Relaxed structures from a DFT study of these cases, among others:
- tricarbonyl(trimethylenemethane)ruthenium adsorbed on a full inhibitor layer of butylphosphonic acid (bound by BuPO3H2 → PC4H10O3* + H*; 2.8 per nm²) on wurtzite CoO(0001) with 5.7 bridging OH per nm² (a model of cobalt's native oxide)
- the reaction O-H* + Ru(tmm)(CO)3 → O-Ru(CO)3(tmm·H)* (Ru(tmm)(CO)3 = tricarbonyl(trimethylenemethane)ruthenium) at a full inhibitor layer of butylphosphonic acid (bound by BuPO3H2 → PC4H10O3* + H*; 2.8 per nm²) on wurtzite CoO(0001) with 5.7 bridging OH per nm² (a model of cobalt's native oxide)
- the reaction [C4H10O3P]* + Ru(tmm)(CO)3 → [C4H10O3P]Ru(tmm)(CO)2* + CO (Ru(tmm)(CO)3 = tricarbonyl(trimethylenemethane)ruthenium) at a full inhibitor layer of butylphosphonic acid (bound by BuPO3H2 → PC4H10O3* + H*; 2.8 per nm²) on wurtzite CoO(0001) with 5.7 bridging OH per nm² (a model of cobalt's native oxide)
- the reaction Ru(tmm)(CO)3 → Ru(tmm)(CO)2* + CO (Ru(tmm)(CO)3 = tricarbonyl(trimethylenemethane)ruthenium) at a full inhibitor layer of butylphosphonic acid (bound by BuPO3H2 → PC4H10O3* + H*; 2.8 per nm²) on wurtzite CoO(0001) with 5.7 bridging OH per nm² (a model of cobalt's native oxide)
- the reaction Ru(tmm)(CO)3 → C7H5O3Ru* + H* (by C-H scission, and then H2O leaves to the gas; Ru(tmm)(CO)3 = tricarbonyl(trimethylenemethane)ruthenium) at a full inhibitor layer of butylphosphonic acid (bound by BuPO3H2 → PC4H10O3* + H*; 2.8 per nm²) on wurtzite CoO(0001) with 5.7 bridging OH per nm² (a model of cobalt's native oxide)
- tricarbonyl(trimethylenemethane)ruthenium adsorbed on a full inhibitor layer of butylphosphonic acid (bound by BuPO3H2 → PC4H10O3* + H*; 2.8 per nm²), less one molecule per cell, on wurtzite CoO(0001) with 5.7 bridging OH per nm² (a model of cobalt's native oxide)
- the reaction O-H* + Ru(tmm)(CO)3 → O-Ru(CO)3(tmm·H)* (Ru(tmm)(CO)3 = tricarbonyl(trimethylenemethane)ruthenium) at a full inhibitor layer of butylphosphonic acid (bound by BuPO3H2 → PC4H10O3* + H*; 2.8 per nm²), less one molecule per cell, on wurtzite CoO(0001) with 5.7 bridging OH per nm² (a model of cobalt's native oxide)
- the reaction Ru(tmm)(CO)3 → Ru(tmm)(CO)2* + CO (Ru(tmm)(CO)3 = tricarbonyl(trimethylenemethane)ruthenium) at a full inhibitor layer of butylphosphonic acid (bound by BuPO3H2 → PC4H10O3* + H*; 2.8 per nm²), less one molecule per cell, on wurtzite CoO(0001) with 5.7 bridging OH per nm² (a model of cobalt's native oxide)

They can include metastable forms and reference structures, such as a clean host or a free molecule. Learned potentials proposed many of the starting structures, and made any amorphous part.

A slab (C18Co48H55O67P3Ru), relaxed in r2SCAN+rVV10 with the first 40 atoms held:
192
Lattice="12.7368 0 0 -6.3684 11.0304 0 0 0 27.5" pbc="T T F"
H 1.754 0.906 6
H 8.122 0.905 6.001
H 0.161 3.662 6
H 6.529 3.664 6.001
H -1.429 6.42 6.001
H 4.937 6.42 6
H -3.023 9.176 6.001
H 3.343 9.177 6.001
O 1.616 0.841 6.953
O 7.983 0.842 6.953
O 4.662 0.851 7.036
O 11.029 0.853 7.035
O 0.023 3.599 6.952
O 3.07 3.609 7.035
O 6.391 3.6 6.953
O 9.437 3.61 7.036
O -1.568 6.356 6.953
O 1.477 6.366 7.035
O 4.799 6.357 6.953
O 7.845 6.368 7.035
O -3.161 9.113 6.953
O -0.115 9.124 7.035
O 3.206 9.114 6.953
O 6.253 9.125 7.036
Co -0.131 1.685 7.573
Co 6.237 1.686 7.574
Co -1.722 4.443 7.574
Co 4.645 4.444 7.574
Co -3.314 7.199 7.574
Co 3.053 7.201 7.574
Co -4.906 9.958 7.574
Co 1.461 9.959 7.574
Co 3.227 1.888 7.74
Co 9.595 1.89 7.74
Co 1.635 4.645 7.739
Co 8.002 4.647 7.74
Co 0.044 7.403 7.741
Co 6.411 7.405 7.739
Co -1.549 10.16 7.74
Co 4.818 10.162 7.739
O 6.368 1.843 9.523
O -0.027 1.871 9.53
O 4.72 4.519 9.53
O -1.645 4.599 9.537
O -3.227 7.33 9.533
O 3.099 7.372 9.534
O -4.805 10.119 9.531
O 1.552 10.121 9.546
O 3.119 1.843 9.679
O 9.503 1.855 9.674
O 1.528 4.614 9.695
O 7.92 4.569 9.688
O -0.025 7.309 9.692
O 6.3 7.336 9.654
O -1.608 10.056 9.676
O 4.725 10.091 9.674
Co 4.67 6.382 10.108
Co 1.506 0.908 10.24
Co 4.766 0.921 10.165
Co 11.125 0.943 10.233
Co -3.251 9.154 10.208
Co 7.916 0.911 10.272
Co 6.31 3.649 10.266
Co -0.091 3.691 10.299
Co 3.115 3.696 10.331
Co -1.655 6.407 10.275
Co 7.915 6.432 10.269
Co 0.009 9.155 10.312
Co 3.106 9.18 10.259
Co 6.35 9.192 10.251
Co 9.547 3.697 10.362
Co 1.572 6.442 10.406
O 4.716 6.232 12.016
O 4.749 0.911 12.099
O 1.566 0.85 12.213
O 7.968 0.911 12.228
O 11.085 0.912 12.164
O -0.102 3.642 12.229
O 6.312 3.588 12.236
O -1.664 6.438 12.214
O 7.81 6.472 12.206
O -3.202 9.134 12.17
O 3.187 9.19 12.239
O 6.365 9.155 12.196
O 3.013 3.677 12.302
O 9.506 3.713 12.299
O 0.008 9.14 12.271
O 1.663 6.5 12.363
Co -1.617 10.099 12.723
Co -0.027 1.823 12.768
Co 3.156 1.801 12.772
Co 6.338 1.766 12.847
Co 4.697 4.484 12.796
Co -3.264 7.307 12.798
Co 3.315 7.338 12.83
Co 6.175 7.316 12.809
Co -4.769 10.054 12.826
Co 1.594 10.108 12.827
Co 4.79 10.116 12.833
Co 7.844 4.625 12.928
Co 9.564 1.859 12.997
Co -1.683 4.634 13.124
Co 1.476 4.61 13.09
Co -0.058 7.31 13.06
O -0.055 5.475 14.063
O 4.744 7.536 14.242
O 8.138 2.896 14.39
O 3.588 1.768 14.723
O -1.818 10.439 14.671
O 6.091 1.377 14.845
O -0.167 1.693 14.763
O 4.958 4.951 14.761
O 7.579 5.511 14.776
H 4.768 5.926 14.808
O -3.36 7.291 14.847
H 4.759 8.316 14.813
O -4.777 9.677 14.816
O 5.355 10.318 14.772
O 1.657 10.469 14.845
O 10.074 1.173 14.86
H 8.824 3.354 14.918
O -2.731 4.829 14.941
O -0.746 8 14.915
H 8.83 0.002 14.992
H 7.283 0.069 14.998
H 7.477 2.483 14.979
H 5.913 4.931 14.992
H -0.031 5.461 15.023
H -1.65 7.628 15.041
H -4.362 8.813 15.031
H -0.91 8.964 14.99
H 2.508 2.947 15.1
O 1.725 3.56 15.139
H 7.006 9.688 15.051
P 4.691 0.829 15.239
H 0.952 2.94 15.162
P 11.484 0.735 15.285
P 8.959 5.877 15.343
H 1.323 6.857 15.897
H -0.722 5.466 16.68
C 1.785 6.598 16.844
C 4.593 0.704 17.026
C 11.562 0.721 17.074
H 7.605 4.1 17.131
C 8.824 5.877 17.135
H 2.683 7.151 17.097
H -1.585 9.598 17.16
H -0.046 10.431 17.221
H 3.531 0.692 17.29
Ru 1.934 4.377 17.285
H 3.98 9.976 17.307
H 12.528 0.294 17.36
H 11.575 1.765 17.405
H 9.324 3.794 17.371
C 3.802 4.265 17.425
H 8.032 6.579 17.415
H 9.462 0.449 17.473
H 5.02 1.616 17.453
C 8.502 4.468 17.643
C -0.133 5.267 17.57
H -2.975 6.246 17.562
C -1.085 10.481 17.57
O 4.925 4.258 17.695
C 4.042 10.989 17.725
C 0.975 6.103 17.907
C 1.651 2.743 18.16
H -0.687 4.804 18.38
O 1.494 1.812 18.825
C 1.73 5.614 19.034
H 6.995 2.642 19.085
C 8.262 4.393 19.145
C -1.108 10.402 19.092
H -1.237 8.244 19.249
H 0.41 8.856 19.213
C 4.182 10.903 19.24
H 8.707 2.278 19.318
H 2.635 6.14 19.316
H 7.449 5.076 19.413
H -2.132 10.565 19.446
H 5.861 0.187 19.509
H 2.901 9.173 19.5
H 5.115 10.386 19.487
C 7.909 2.977 19.581
C -0.593 9.058 19.592
H 10.648 0.884 19.65
H 9.154 4.742 19.677
H 2.066 10.715 19.67
H 1.193 5.15 19.854
C 3.002 10.191 19.885
H 7.749 2.91 20.658
H -0.555 9.02 20.682
H 3.108 10.13 20.969

A slab (C12Co48H49O65P3), relaxed in r2SCAN+rVV10 with the first 40 atoms held:
177
Lattice="12.7368 0 0 -6.3684 11.0304 0 0 0 27.5" pbc="T T F"
H 1.754 0.906 6
H 8.122 0.905 6.001
H 0.161 3.662 6
H 6.529 3.664 6.001
H -1.429 6.42 6.001
H 4.937 6.42 6
H -3.023 9.176 6.001
H 3.343 9.177 6.001
O 1.616 0.841 6.953
O 7.983 0.842 6.953
O 4.662 0.851 7.036
O 11.029 0.853 7.035
O 0.023 3.599 6.952
O 3.07 3.609 7.035
O 6.391 3.6 6.953
O 9.437 3.61 7.036
O -1.568 6.356 6.953
O 1.477 6.366 7.035
O 4.799 6.357 6.953
O 7.845 6.368 7.035
O -3.161 9.113 6.953
O -0.115 9.124 7.035
O 3.206 9.114 6.953
O 6.253 9.125 7.036
Co -0.131 1.685 7.573
Co 6.237 1.686 7.574
Co -1.722 4.443 7.574
Co 4.645 4.444 7.574
Co -3.314 7.199 7.574
Co 3.053 7.201 7.574
Co -4.906 9.958 7.574
Co 1.461 9.959 7.574
Co 3.227 1.888 7.74
Co 9.595 1.89 7.74
Co 1.635 4.645 7.739
Co 8.002 4.647 7.74
Co 0.044 7.403 7.741
Co 6.411 7.405 7.739
Co -1.549 10.16 7.74
Co 4.818 10.162 7.739
O -0.03 1.838 9.517
O 6.347 1.852 9.528
O -1.638 4.592 9.533
O 4.741 4.558 9.536
O -3.247 7.346 9.523
O 3.117 7.35 9.538
O -4.831 10.1 9.544
O 1.53 10.131 9.545
O 3.121 1.845 9.678
O 9.505 1.865 9.684
O 1.558 4.62 9.684
O 7.934 4.565 9.698
O 0.01 7.335 9.686
O 6.31 7.351 9.657
O -1.628 10.054 9.681
O 4.731 10.075 9.674
Co 1.513 0.893 10.233
Co 4.754 0.914 10.185
Co 11.122 0.921 10.232
Co -0.052 3.669 10.219
Co -1.645 6.44 10.172
Co 4.7 6.408 10.192
Co -3.27 9.157 10.235
Co 3.095 9.175 10.222
Co 7.902 0.923 10.253
Co 3.147 3.706 10.326
Co 6.307 3.658 10.272
Co 7.904 6.439 10.277
Co -0.008 9.173 10.338
Co 6.337 9.18 10.337
Co 9.553 3.701 10.365
Co 1.588 6.442 10.415
O 4.736 0.893 12.122
O -0.02 3.587 12.139
O 4.767 6.324 12.101
O -1.646 6.464 12.1
O 1.56 0.872 12.201
O 11.071 0.892 12.158
O 7.96 0.95 12.218
O 7.812 6.437 12.208
O -3.247 9.117 12.203
O 3.096 9.181 12.186
O 6.346 3.609 12.253
O 3.075 3.697 12.285
O -0.041 9.146 12.303
O 6.294 9.148 12.277
O 9.556 3.72 12.365
O 1.6 6.453 12.374
Co -0.041 1.789 12.787
Co 3.149 1.824 12.779
Co 6.328 1.783 12.842
Co 4.726 4.544 12.805
Co -1.529 4.653 12.816
Co -3.257 7.267 12.77
Co 3.233 7.349 12.85
Co -4.833 10.07 12.816
Co -1.666 10.093 12.777
Co 1.554 10.128 12.82
Co 9.559 1.856 12.915
Co 7.909 4.611 12.882
Co 4.692 10.076 12.855
Co 1.482 4.578 13.105
Co -0.092 7.295 13.066
Co 6.23 7.303 13.079
O -0.202 5.414 14.066
O 4.465 7.576 14.325
O -0.396 1.779 14.737
O 3.564 1.755 14.727
O -3.136 6.637 14.683
O 6.078 1.333 14.758
O 4.914 5.007 14.789
O 7.665 4.991 14.848
H 4.731 5.99 14.846
O -4.609 9.963 14.817
O -1.904 10.42 14.776
O 1.597 10.487 14.824
O 4.95 10.457 14.766
O 9.822 1.449 14.866
O 1.637 3.576 14.924
O 7.227 7.482 14.873
O -0.799 7.93 14.932
H 4.456 8.34 14.915
H 8.743 0.043 14.977
H 7.219 0.096 14.962
H 5.867 4.91 15.008
H -0.217 5.396 15.025
H -1.04 8.873 15.04
H -4.936 9.049 15.028
H -3.644 10.001 14.994
H 0.869 2.979 15.062
H 2.43 3.014 15.06
H -1.638 7.43 15.058
P 4.695 0.859 15.242
P 11.214 0.873 15.266
P 8.209 6.374 15.294
H 8.879 2.392 16.224
H 7.958 3.581 16.216
O 8.356 2.943 16.827
C 4.701 0.883 17.03
H 6.546 10.408 16.951
C 11.325 0.829 17.055
C 8.343 6.378 17.082
H -0.489 10.114 17.218
H 6.807 0.58 17.31
H 0.727 1.007 17.258
H 4.738 1.935 17.324
H 10.51 0.188 17.407
H 3.74 0.479 17.369
H 11.135 1.833 17.446
H 8.861 5.457 17.367
H 6.311 5.714 17.418
H -3.749 7.22 17.362
C -0.057 0.285 17.515
H 6.529 7.452 17.485
C 5.875 0.101 17.625
C 6.984 6.502 17.778
H -4.691 9.653 18.843
C 6.361 11.006 19.006
C 5.84 0.037 19.15
H 5.608 10.244 19.236
H 2.121 0.268 19.299
C 7.086 6.411 19.299
H 6.887 1.907 19.432
H 8.32 4.612 19.378
C -5 10.518 19.437
H 6.596 4.317 19.501
H 0.284 10.413 19.483
H -1.46 10.591 19.477
H -0.285 0.866 19.581
H 5.138 2.049 19.602
H 7.853 7.112 19.65
H 6.141 6.751 19.735
C 5.994 1.402 19.807
C 7.391 5.004 19.796
H -4.983 10.223 20.488
H 6.08 1.314 20.892
H 7.474 4.975 20.884

A slab (C19Co48H55O68P3Ru), relaxed in r2SCAN+rVV10 with the first 40 atoms held:
194
Lattice="12.7368 0 0 -6.3684 11.0304 0 0 0 27.5" pbc="T T F"
H 1.754 0.906 6
H 8.122 0.905 6.001
H 0.161 3.662 6
H 6.529 3.664 6.001
H -1.429 6.42 6.001
H 4.937 6.42 6
H -3.023 9.176 6.001
H 3.343 9.177 6.001
O 1.616 0.841 6.953
O 7.983 0.842 6.953
O 4.662 0.851 7.036
O 11.029 0.853 7.035
O 0.023 3.599 6.952
O 3.07 3.609 7.035
O 6.391 3.6 6.953
O 9.437 3.61 7.036
O -1.568 6.356 6.953
O 1.477 6.366 7.035
O 4.799 6.357 6.953
O 7.845 6.368 7.035
O -3.161 9.113 6.953
O -0.115 9.124 7.035
O 3.206 9.114 6.953
O 6.253 9.125 7.036
Co -0.131 1.685 7.573
Co 6.237 1.686 7.574
Co -1.722 4.443 7.574
Co 4.645 4.444 7.574
Co -3.314 7.199 7.574
Co 3.053 7.201 7.574
Co -4.906 9.958 7.574
Co 1.461 9.959 7.574
Co 3.227 1.888 7.74
Co 9.595 1.89 7.74
Co 1.635 4.645 7.739
Co 8.002 4.647 7.74
Co 0.044 7.403 7.741
Co 6.411 7.405 7.739
Co -1.549 10.16 7.74
Co 4.818 10.162 7.739
O -0.03 1.83 9.514
O 6.343 1.847 9.527
O -1.642 4.612 9.538
O 4.74 4.565 9.525
O -3.221 7.342 9.528
O 3.106 7.361 9.535
O -4.803 10.084 9.542
O 1.499 10.127 9.553
O 3.136 1.833 9.677
O 9.5 1.864 9.685
O 1.551 4.63 9.681
O 7.93 4.568 9.694
O 0.004 7.34 9.696
O 6.327 7.355 9.654
O -1.613 10.036 9.688
O 4.722 10.075 9.672
Co 1.52 0.882 10.211
Co 4.764 0.89 10.195
Co 11.117 0.92 10.233
Co -0.06 3.667 10.195
Co -1.637 6.447 10.236
Co 4.7 6.421 10.154
Co 3.076 9.189 10.213
Co 7.895 0.918 10.258
Co 3.144 3.704 10.29
Co 6.302 3.657 10.255
Co 7.925 6.446 10.272
Co -3.246 9.144 10.268
Co 6.342 9.191 10.314
Co 9.55 3.706 10.352
Co 1.578 6.45 10.425
Co -0.014 9.157 10.407
O 4.752 0.858 12.131
O -0.019 3.554 12.113
O 4.781 6.335 12.058
O 1.564 0.851 12.176
O 11.06 0.892 12.159
O 7.955 0.97 12.226
O 6.326 3.62 12.229
O 3.073 3.68 12.244
O -1.602 6.478 12.176
O 7.863 6.461 12.2
O -3.213 9.088 12.242
O 3.06 9.227 12.177
O 6.298 9.187 12.251
O 9.551 3.74 12.352
O 1.607 6.447 12.385
O -0.038 9.117 12.382
Co 3.155 1.806 12.724
Co -0.033 1.76 12.768
Co 6.319 1.802 12.838
Co -1.513 4.629 12.795
Co 4.706 4.562 12.76
Co 7.894 4.626 12.849
Co 3.235 7.377 12.762
Co -4.806 10.054 12.802
Co 9.558 1.879 12.902
Co -3.215 7.254 12.888
Co -1.652 10.072 12.86
Co 4.682 10.075 12.856
Co 1.529 10.156 12.864
Co 1.491 4.554 13.05
Co 6.264 7.332 13.012
Co -0.073 7.264 13.236
O -0.165 5.342 14.056
O 4.526 7.697 14.172
O -0.357 1.762 14.725
O 3.522 1.784 14.674
O 4.788 5.085 14.745
H 4.682 6.079 14.733
O 6.047 1.458 14.777
O 7.481 4.976 14.781
O -3.272 6.581 14.772
H 4.548 8.437 14.791
O -4.611 9.964 14.805
O -1.854 10.48 14.833
O 4.902 10.48 14.781
O 9.849 1.528 14.866
O 1.649 3.585 14.929
H 5.745 4.948 14.948
O 7.128 7.493 14.869
O 1.571 10.635 14.863
H 8.724 0.195 14.985
H 7.194 0.254 14.98
H 0.89 2.965 15.029
H 2.447 3.011 15.02
H -0.025 5.202 14.994
H -4.951 9.063 15.039
H -3.657 10.004 15.024
P 4.67 0.938 15.239
O -0.165 7.862 15.154
H -0.368 8.808 15.169
P 11.22 0.905 15.262
P 8.043 6.334 15.296
H 2.322 6.741 15.375
H 2.315 8.479 15.766
H 7.672 3.389 16.136
H 8.817 2.42 16.224
C 2.471 7.478 16.165
O -2.018 4.51 16.399
C -1.596 5.562 16.516
H 3.511 7.388 16.498
O 8.136 2.834 16.778
H 1.545 5.109 16.873
C 4.597 1.067 17.024
H 0.744 0.728 17.129
C 11.331 0.892 17.053
H 5.825 5.939 17.106
C 7.977 6.211 17.095
Ru -0.649 7.141 17.124
C -2.08 8.4 17.092
H 6.282 10.223 17.146
O -2.987 9.088 17.184
H -0.381 10.468 17.202
H 3.641 0.631 17.333
H 4.559 2.135 17.261
H 10.443 0.374 17.433
H 11.27 1.928 17.4
H 8.281 5.194 17.355
C 1.621 7.195 17.35
H 6.353 7.58 17.414
C 12.609 0.211 17.546
H 8.698 6.897 17.542
H 6.664 1.009 17.599
C 1.216 5.867 17.578
C 6.579 6.533 17.637
C 5.776 0.38 17.717
H 1.314 9.269 17.767
C 1.074 8.265 18.097
H 1.004 5.51 18.578
C -1.136 6.686 18.862
H 5.568 4.299 18.98
C -0.028 0.171 19.066
H 7.319 4.263 19.129
C 6.45 6.266 19.134
C 5.522 0.086 19.193
H 0.889 8.16 19.159
H -5.103 9.466 19.18
H -4.239 11.001 19.166
H -1.698 10.431 19.286
H -0.056 1.194 19.46
C 6.42 4.781 19.469
H 5.532 6.739 19.499
C -5.133 10.497 19.543
H 5.458 10.695 19.473
H 0.021 10.586 19.599
H 4.371 1.863 19.694
H 7.277 6.756 19.663
H 6.107 2.026 19.949
O -1.465 6.444 19.932
C 5.267 1.334 20.027
H 6.322 4.614 20.544
H -5.069 10.474 20.632
H 5.128 1.085 21.08

A slab (C12Co48H49O65P3), relaxed in r2SCAN+rVV10 with the first 40 atoms held:
177
Lattice="12.7368 0 0 -6.3684 11.0304 0 0 0 27.5" pbc="T T F"
H 1.754 0.906 6
H 8.122 0.905 6.001
H 0.161 3.662 6
H 6.529 3.664 6.001
H -1.429 6.42 6.001
H 4.937 6.42 6
H -3.023 9.176 6.001
H 3.343 9.177 6.001
O 1.616 0.841 6.953
O 7.983 0.842 6.953
O 4.662 0.851 7.036
O 11.029 0.853 7.035
O 0.023 3.599 6.952
O 3.07 3.609 7.035
O 6.391 3.6 6.953
O 9.437 3.61 7.036
O -1.568 6.356 6.953
O 1.477 6.366 7.035
O 4.799 6.357 6.953
O 7.845 6.368 7.035
O -3.161 9.113 6.953
O -0.115 9.124 7.035
O 3.206 9.114 6.953
O 6.253 9.125 7.036
Co -0.131 1.685 7.573
Co 6.237 1.686 7.574
Co -1.722 4.443 7.574
Co 4.645 4.444 7.574
Co -3.314 7.199 7.574
Co 3.053 7.201 7.574
Co -4.906 9.958 7.574
Co 1.461 9.959 7.574
Co 3.227 1.888 7.74
Co 9.595 1.89 7.74
Co 1.635 4.645 7.739
Co 8.002 4.647 7.74
Co 0.044 7.403 7.741
Co 6.411 7.405 7.739
Co -1.549 10.16 7.74
Co 4.818 10.162 7.739
O 6.366 1.838 9.526
O -0.032 1.872 9.532
O 4.725 4.517 9.525
O -1.644 4.601 9.538
O -3.221 7.34 9.532
O 3.096 7.365 9.535
O -4.804 10.12 9.531
O 1.548 10.12 9.548
O 3.122 1.836 9.676
O 9.502 1.859 9.675
O 1.527 4.61 9.695
O 7.928 4.566 9.689
O -0.02 7.311 9.694
O 6.297 7.336 9.652
O -1.603 10.056 9.676
O 4.721 10.094 9.676
Co 4.67 6.377 10.105
Co 1.504 0.911 10.239
Co 4.765 0.917 10.177
Co 11.122 0.946 10.238
Co -3.246 9.163 10.212
Co 6.349 9.193 10.245
Co 7.918 0.911 10.273
Co 6.313 3.649 10.258
Co -0.092 3.693 10.309
Co 3.118 3.692 10.322
Co -1.651 6.41 10.273
Co 7.918 6.434 10.251
Co 0.008 9.154 10.323
Co 3.102 9.175 10.253
Co 9.554 3.698 10.371
Co 1.57 6.434 10.413
O 4.718 6.218 12.012
O 4.744 0.901 12.112
O 1.555 0.864 12.209
O 7.977 0.913 12.232
O 11.066 0.908 12.173
O 6.32 3.599 12.229
O -0.117 3.651 12.237
O -1.671 6.44 12.212
O 7.81 6.479 12.187
O -3.196 9.159 12.177
O 3.176 9.172 12.233
O 6.363 9.151 12.19
O 3.03 3.669 12.281
O 9.522 3.72 12.311
O 0.003 9.132 12.285
O 1.652 6.483 12.371
Co -0.043 1.83 12.768
Co 3.151 1.804 12.785
Co 6.341 1.773 12.818
Co 4.696 4.474 12.802
Co -3.267 7.32 12.769
Co 3.311 7.316 12.821
Co 6.17 7.311 12.801
Co -4.777 10.069 12.812
Co -1.612 10.099 12.766
Co 1.593 10.105 12.82
Co 4.779 10.103 12.809
Co 7.854 4.635 12.908
Co 9.566 1.862 13.027
Co -1.689 4.646 13.148
Co 1.47 4.599 13.11
Co -0.062 7.306 13.079
O -0.092 5.492 14.093
O 4.743 7.501 14.239
O 8.176 2.924 14.391
O -0.182 1.615 14.748
O 3.579 1.716 14.731
O 7.553 5.543 14.743
O -1.711 10.438 14.736
O 6.109 1.447 14.819
O 4.956 4.921 14.794
H 4.76 5.897 14.819
O -3.37 7.316 14.814
H 4.756 8.291 14.795
O -4.782 9.682 14.804
O 5.321 10.252 14.761
O 1.641 10.466 14.841
O 10.061 1.134 14.907
H 8.837 3.416 14.925
O 1.708 3.602 14.947
H 7.278 0.078 14.984
H 7.503 2.507 14.963
H 2.509 3.044 15.048
O -2.771 4.853 15.018
H 5.924 4.929 14.968
O -0.715 7.989 14.969
H -4.36 8.814 14.993
H -0.867 8.956 15.038
H 6.996 9.666 15.019
H 2.452 11.021 14.995
H 0.965 2.978 15.081
H -0.077 5.533 15.053
H -1.627 7.632 15.063
P 4.736 0.857 15.241
P 11.475 0.667 15.284
P 8.917 5.924 15.337
H -0.939 3.429 16.458
C 4.69 0.822 17.035
C 11.615 0.592 17.077
C 8.689 6.04 17.118
H 7.176 4.511 17.197
H -0.292 10.2 17.181
H -0.085 0.311 17.293
H 3.771 0.294 17.312
H 8.001 6.869 17.311
H 6.808 0.744 17.424
H 4.591 1.854 17.388
H 0.392 2.818 17.426
H 8.809 3.913 17.434
H 4.615 10.789 17.399
C -0.667 3.095 17.463
C 5.916 0.147 17.65
H -3.088 6.295 17.577
H 10.177 2.085 17.661
C 8.13 4.736 17.688
C 11.238 1.869 17.831
H -0.305 5.128 18.142
C -0.863 4.239 18.447
H -1.917 4.515 18.517
H 11.344 1.672 18.904
H 6.37 3.248 19.228
C 7.917 4.761 19.196
C -0.564 10.993 19.158
H 0.875 9.377 19.304
H -0.529 3.961 19.45
H -1.439 10.372 19.38
H 7.997 2.611 19.462
H 7.249 5.589 19.453
H 5.621 0.933 19.631
H 1.565 10.978 19.563
C 7.335 3.448 19.701
H 8.869 4.966 19.697
C 0.685 10.356 19.751
H 7.184 3.455 20.781
H 0.597 10.221 20.83
